DFT results

Calculations on Al3InSb4 (aluminum indium antimonide) (P-43m, #215) with PET-OMAD-S (machine-learned potential) yield an energy of mixing from AlSb and InSb in the F-43m structure of 6.808 meV/atom.